DFT results

Formula, Space group, Method, Result
Na2HgS2, I4/mmm, r2SCAN+rVV10, net magnetization 0.00 Bohr magnetons per atom
ordered Cd0.75Zn0.25Te0.5Se0.5, P21, DFT (r2SCAN), average volume per atom 30.0 Å^3/atom
CeCo2Ni2Si, Cmmm, DFT (r2SCAN), heat of formation -0.38 eV per atom
Nb6Si2O11, P-3m1, DFT (r2SCAN), centre of gravity of the occupied O p-orbital PDOS -6.75 eV